Formula & System & Theory & Remark & Result \\
\hline
amorphous HfO$_{2}$ with a surface OH density of 6.7 nm⁻² & C atom (in C8H24N4Ta; bonded to 3 H and N; one of 8 alike) of the adsorbed product of the step O-H* + Ta(NMe2)5 → O-Ta(NMe2)4* + HNMe2, 0.84 nm⁻² coverage & PBEsol ΔSCF on r2SCAN+rVV10 geometries & its lab check passed, but had no case like this; one small patch, and a learned potential made the glass; the product may have lower forms & C 1s BE (vs. E$_{vac}$ of the adsorbate-free surface, one-point calibration to experiment) 290.35 eV \\
bare C54-TiSi2(001) & C atom (bonded to 4 C) of intact adsorbed dicobalt hexacarbonyl tert-butylacetylene, coverage 0.64 per nm² & PBEsol ΔSCF on r2SCAN+rVV10 geometries & its lab check passed, but had no case like this; the thin slab distorts; the surface is metastable, as it has a lower form; partly dissociated, with a bond stretched by over 18%; a charge-transfer final state, so the main line may lie higher & E$_{B}$(C 1s) (E$_{F}$ = 0, calibrated to one experimental line) 285.30 eV \\
bare Pt(111) & C atom (in C2H5; bonded to 2 H and C, and to Pt of the surface) of the adsorbed product of the step ZnEt2 → ZnEt* + Et*, coverage 0.94 per nm² & PBEsol ΔSCF on r2SCAN+rVV10 geometries & its lab check passed, but had no case like this; the program warned about the relaxation's electronic state; the product may have lower forms & E$_{B}$(C 1s) (E$_{F}$ = 0, calibrated to one experimental line) 283.23 eV \\
Ge(100)-(2×1) with one SH and one H coadsorbed on each dimer in a non-alternating arrangement along the row & C atom (in C6H18HfN3; bonded to 3 H and N; one of 6 alike) of the adsorbed product of the step S-H* + Hf(NMe2)4 → S-Hf(NMe2)3* + HNMe2, 0.78 nm⁻² coverage & r2SCAN ΔSCF on r2SCAN+rVV10 geometries & its lab check passed, but had no case like this; the product may have lower forms & C 1s BE (vs. E$_{vac}$ of the adsorbate-free surface, one-point calibration to experiment) 290.85 eV \\
AlN(10$\bar{1}$0) with one OH on each surface Al atom and one H on each surface N atom & C atom (in C6H18N3Ti; bonded to 3 H and N; one of 6 alike) of the adsorbed product of the step O-H* + Ti(NMe2)4 → O-Ti(NMe2)3* + HNMe2, 1.08 nm⁻² coverage & HSE06 ΔSCF on r2SCAN+rVV10 geometries & its lab check passed, but had no case like this; the surface is metastable, as it has a lower form; the product may have lower forms & C 1s BE (vs. E$_{vac}$ of the adsorbate-free surface, one-point calibration to experiment) 290.70 eV \\
Ru(0001) (clean surface) & C atom (bonded to 3 C and Hf) of intact adsorbed Hf(MeCp)2Me(OMe), 0.63 nm⁻² coverage & r2SCAN ΔSCF on r2SCAN+rVV10 geometries & its lab check passed, but had no case like this; partly dissociated, with a bond stretched by over 18%; at best metastable, as a reacted form is lower & E$_{B}$(C 1s) (E$_{F}$ = 0, calibrated to one experimental line) 284.83 eV \\
pristine Si$_{0.5}$Ge$_{0.5}$(100) with buckled dimers in a p(2×2) arrangement & C atom (bonded to 2 H, C and Zn; one of 2 alike) of intact adsorbed ZnEt2, 0.82 nm⁻² coverage & r2SCAN ΔSCF on r2SCAN+rVV10 geometries & its lab check passed, but had no case like this; one random arrangement of the alloy; at best metastable, as a reacted form is lower & C 1s BE (vs. E$_{vac}$ of the adsorbate-free surface, one-point calibration to experiment) 287.84 eV \\
clean InP(110) & C atom (bonded to H and 2 C; one of 3 alike) of intact adsorbed pyridine, 0.68 nm⁻² coverage & HSE06 ΔSCF on r2SCAN+rVV10 geometries & its lab check passed, but had no case like this; less sure, as electrons probably drifted into a level that the hole pulls down & C 1s BE (vs. E$_{vac}$ of the adsorbate-free surface, one-point calibration to experiment) 290.46 eV \\
amorphous Al$_{2}$O$_{3}$ with a surface OH density of 7.2 nm⁻² & C atom (bonded to H, O and 2 C; one of 4 alike) of intact adsorbed Hf(OiPr)4, 0.45 nm⁻² coverage & PBEsol ΔSCF on r2SCAN+rVV10 geometries & its lab check passed, but had no case like this; one small patch, and a learned potential made the glass; the surface is metastable, as it has a lower form & C 1s BE (vs. E$_{vac}$ of the adsorbate-free surface, one-point calibration to experiment) 290.98 eV \\
Mo(110) (clean surface) & C atom (bonded to 2 H, N and C) of intact adsorbed HNEtMe, 0.89 nm⁻² coverage & RPBE ΔSCF on r2SCAN+rVV10 geometries & its lab check passed, but had no case like this & E$_{B}$(C 1s) (E$_{F}$ = 0, calibrated to one experimental line) 286.01 eV \\
hydroxylated h-La$_{2}$O$_{3}$(0001) with 10.0 OH nm⁻² & C atom (bonded to 3 H and C) of intact adsorbed acetic acid, 0.83 nm⁻² coverage & HSE06 ΔSCF on r2SCAN+rVV10 geometries & its lab check passed, but had no case like this; one of several forms of this termination; the surface is metastable, as it has a lower form; at best metastable, as a reacted form is lower; a bond of the surface opens; a little less sure, as it converged slowly & C 1s BE (vs. E$_{vac}$ of the adsorbate-free surface, one-point calibration to experiment) 289.02 eV \\
Ir(111) (clean surface) & C atom (in CO; bonded to O, and to Ir of the surface; one of 2 alike) of reacted dicobalt hexacarbonyl tert-butylacetylene (split into C10H9Co2O4 (on Ir), 2 × CO (on Ir) and H (on Ir)), 0.63 nm⁻² coverage & RPBE ΔSCF on r2SCAN+rVV10 geometries & its lab check passed, but had no case like this; other products may be lower & E$_{B}$(C 1s) (E$_{F}$ = 0, calibrated to one experimental line) 286.09 eV \\
hydroxylated ($\bar{1}$11) surface of monoclinic ZrO$_{2}$ with 4.5 bridging OH groups per nm² & C atom (bonded to 4 C) of intact adsorbed tBuCOOH, 0.75 nm⁻² coverage & HSE06 ΔSCF on r2SCAN+rVV10 geometries & its lab check passed, but had no case like this; at best metastable, as a reacted form is lower & C 1s BE (vs. E$_{vac}$ of the adsorbate-free surface, one-point calibration to experiment) 290.73 eV \\
hydroxyl-covered anatase TiO$_{2}$(001) with a terminal OH density of 4.7 × 10¹⁴ cm⁻² & C atom (bonded to 3 H and C) of intact adsorbed MeCHO, 0.78 nm⁻² coverage & r2SCAN ΔSCF on r2SCAN+rVV10 geometries & the real surface's full reconstruction is left out; at best metastable, as a reacted form is lower & C 1s BE (vs. E$_{vac}$ of the adsorbate-free surface, one-point calibration to experiment) 291.24 eV \\
β-Si$_{3}$N$_{4}$(0001) slab terminated by 6.0 OH and 6.0 NH per square nanometer of surface & C atom (bonded to 3 H and Al; one of 2 alike) of intact adsorbed AlMe2(OiPr), 0.67 nm⁻² coverage & HSE06 ΔSCF on r2SCAN+rVV10 geometries & its lab check passed, but had no case like this; the surface is metastable, as it has a lower form & C 1s BE (vs. E$_{vac}$ of the adsorbate-free surface, one-point calibration to experiment) 288.47 eV \\
surface-hydroxylated bixbyite-structured Y$_{2}$O$_{3}$(111) bearing 3.1 bridge-bonded OH per nm² & C atom (in C2H6In; bonded to 3 H and In; C-In 2.17 Å) of the adsorbed product of the step O-H* + InMe3 → O-InMe2* + CH4, 0.52 nm⁻² coverage & r2SCAN ΔSCF on r2SCAN+rVV10 geometries & its lab check passed, but had no case like this; the product may have lower forms & C 1s BE (vs. E$_{vac}$ of the adsorbate-free surface, one-point calibration to experiment) 287.68 eV \\
OH-terminated α-cristobalite SiO$_{2}$(101) bearing 4.9 single Si–OH groups per square nanometer & C atom (in C12H14Y; bonded to 3 C and Y; one of 2 alike) of the adsorbed product of the step O-H* + Y(MeCp)3 → O-Y(MeCp)2* + MeCpH, 0.61 nm⁻² coverage & HSE06 ΔSCF on r2SCAN+rVV10 geometries & its lab check passed, but had no case like this; the product may have lower forms & C 1s BE (vs. E$_{vac}$ of the adsorbate-free surface, one-point calibration to experiment) 289.53 eV \\
(0001) face of wurtzite-structure ZnO after hydroxylation, carrying 5.6 OH bridges per nm² & C atom (bonded to O and Mo; one of 5 alike) of intact adsorbed Mo(CO)6, 0.92 nm⁻² coverage & PBEsol ΔSCF on r2SCAN+rVV10 geometries & its lab check passed, but had no case like this; the slab has an unscreened polarization field; the slab's own field lowers the top's lines by roughly 0.2 eV against the substrate's; a bond of the surface opens & C 1s BE (vs. E$_{vac}$ of the adsorbate-free surface, one-point calibration to experiment) 289.74 eV \\
bare Cu(111) & C atom (bonded to 3 H and N; one of 4 alike) of intact adsorbed Hf(NEtMe)4, coverage 0.67 per nm² & PBEsol ΔSCF on r2SCAN+rVV10 geometries & its lab check passed, but had no case like this & E$_{B}$(C 1s) (E$_{F}$ = 0, calibrated to one experimental line) 285.23 eV \\
bare Ni(111) & C atom (in CO; bonded to O, and to 3 Ni of the surface) of reacted Mo(CO)6 (split into C5MoO5 (on Ni) and CO (on Ni)), coverage 1.20 per nm² & PBEsol ΔSCF on r2SCAN+rVV10 geometries & its lab check passed, but had no case like this; other products may be lower & E$_{B}$(C 1s) (E$_{F}$ = 0, calibrated to one experimental line) 285.41 eV \\
W(110) (clean surface) & C atom (in CH3O; bonded to 3 H and O) of reacted Si(nPr)(OMe)3 (split into C5H13O2Si (on W) and CH3O (on W)), 0.67 nm⁻² coverage & r2SCAN ΔSCF on r2SCAN+rVV10 geometries & its lab check passed, but had no case like this; other products may be lower & E$_{B}$(C 1s) (E$_{F}$ = 0, calibrated to one experimental line) 285.97 eV \\
clean TiN(100) & C atom (bonded to H, 2 C and Mg; one of 6 alike) of intact adsorbed MgCp2, 0.86 nm⁻² coverage & r2SCAN ΔSCF on r2SCAN+rVV10 geometries & its lab check passed, but had no case like this; partly dissociated, with a bond stretched by over 18%; the hole is probably overscreened in this small cell; a charge-transfer final state, so the main line may lie higher & E$_{B}$(C 1s) (E$_{F}$ = 0, calibrated to one experimental line) 285.41 eV \\
amorphous InGaZnO$_{4}$ with a surface OH density of 6.9 nm⁻² & C atom (in C2H6AlO; bonded to 3 H and C) of the adsorbed product of the step O-AlEt2* + H2O → O-AlEt(OH)* + C2H6 (earlier: AlEt3 monomer binds at O-H and loses Et as C2H6), 0.86 nm⁻² coverage & r2SCAN ΔSCF on r2SCAN+rVV10 geometries & its lab check passed, but had no case like this; one small patch, and a learned potential made the glass; the surface is metastable, as it has a lower form; the product may have lower forms & C 1s BE (vs. E$_{vac}$ of the adsorbate-free surface, one-point calibration to experiment) 289.14 eV \\
bare zinc-blende ZnS(110) & C atom (bonded to H, N and C; one of 2 alike) of intact adsorbed pyridine, 0.82 nm⁻² coverage & r2SCAN ΔSCF on r2SCAN+rVV10 geometries & its lab check passed, but had no case like this; less sure, as electrons probably drifted into a level that the hole pulls down & C 1s BE (vs. E$_{vac}$ of the adsorbate-free surface, one-point calibration to experiment) 291.53 eV \\